Computed values

We ran r²SCAN+U on Mg2ZnMnO4 (I-42m, No. 121) and found that its average frequency weighted by the Mg partial VDOS is 356 1/cm, its average frequency weighted by the Zn partial VDOS is 183 1/cm, its average frequency weighted by the Mn partial VDOS is 201 1/cm and its average frequency weighted by the O partial VDOS is 440 1/cm.